Calculated properties

We ran PBEsol on LaIr₃Pt₂ (P6/mmm) (lattice parameters set to LaIr₃Ni₂ values) and found that its density of states within about 0.2 eV of the Fermi energy is 0.692 states/eV per atom, its orientationally averaged unscreened plasma frequency is 5.356 eV, its free-carrier plasma energy in the ab plane is 5.150 eV, its Drude plasma energy ħω_p along the c axis is 5.746 eV, its ρ × λ (directional average) is 9.722 10⁻¹⁶ Ω m² and its ρ0λ within the basal plane is 9.864 10⁻¹⁶ Ω m².

We ran rVV10 on tetradymite-type Bi2Te2Se (R-3m) (-1.5% uniaxial strain along [1-100]) and found that its energy difference ΔE with respect to the unstrained lattice is 1.197 meV/atom and its σ_uniaxial (tensile > 0) is -0.748 GPa.